Hf4TiS2Se8 (space group P3m1, #156), neutral S_Hf (site 1 of 4), 45-atom simulation cell, with respect to the elemental phases / r2SCAN+D3(BJ)-ATM (remark: doubtful: it includes the strain energy of another functional's geometry) / formation enthalpy 6.10 eV
wurtzite AlP (11-20), 7.7 Å slab / DFT-PBEsol / surface formation energy 0.89 J/m²
ZnGeBr6 (space group R3, #146), ultrathin sheet, 1-layer / HSE06@PBE / calculated band gap 2.48 eV
Zn2SeTe (space group P3m1, #156), P_Te, 1 of 9 replaced / DFT-PBEsol / cell length a 4.081 Å / lattice constant c 6.779 Å / ⟨dNN⟩ (dopant site, 4-fold coordination) 2.297 Å / change in cell volume per atom -2.290 %
NiFe (100) (space group C2/m, #12), 8.1 Å slab / DFT-PBEsol / net magnetization 1.66 Bohr magnetons per atom
L11 NiCu / optB86b-vdW (remark: doubtful) / density of electronic states g(E) within roughly 0.2 eV on either side of the Fermi level 0.813 states/eV per atom / spin polarization near the Fermi level -16.70 % / largest atomic spin magnetic moment 0.133 μ_B
Ge7Si5 (space group P1, #1), neutral H_i, 24 atoms per supercell / DFT-PBE / maximum host-atom displacement Δr_max 0.525 Å
ZnAg3 (space group P63/mmc), (0001) surface, 9.3 Å film / DFT-r2SCAN / mean nearest-neighbour (NN) spacing 2.836 Å / film thickness (nucleus to nucleus) 7.054 Å / separation of the closest pair of atoms 2.832 Å